crystal & space group & case & theory & remark & result \\
\hline
α-tin monosulfide & Pnma & -3.6% biaxial strain in the (010) plane, other dimensions held & r2SCAN meta-GGA & - & total energy per atom referenced to zero strain 12.44 meV atom⁻¹; ⟨σ∥⟩ (tension positive) -2.450 GPa \\
Ruddlesden-Popper barium orthostannate & I4/mmm & +0.8% biaxial strain in the (001) plane & r2SCAN meta-GGA & - & total energy per atom referenced to zero strain 1.295 meV atom⁻¹; ⟨σ∥⟩ (tension positive) 1.545 GPa \\
rhombohedral silver lead tin chloride (Ag₂PbSnCl₆) & R3 & - & r2SCAN meta-GGA & - & me* 1.04 m₀ \\
hexagonal Ti₄AsInN₂ & P6̄m2 & - & PET-OMat-S (machine-learned potential) & without LO-TO splitting & top zone-centre optical mode 545 cm-1 \\
Co2Pt2CuAl & P4mm & - & GGA-PBEsol & - & lowest zone-center optical phonon frequency (negative if imaginary) 80.56 cm-1 \\
PbSb2Te4 & R-3m & - & sX-LDA & - & calculated Eg (direct) 0.467 eV \\
Lu2PdZnO6 & R-3 & - & r²SCAN+rVV10 & - & mean atomic volume 11.5 Å³/atom \\
orthorhombic potassium magnesium lead phosphide (K₂Mg₃PbP₄) & C222 & - & Hartree-Fock & - & calculated Eg (direct) 6.333 eV \\